Simulation summary

[DFT (LDA)] trigonal GeO6PbTe in P312: reciprocal of the direction-averaged inverse hole effective mass = 0.648 m_0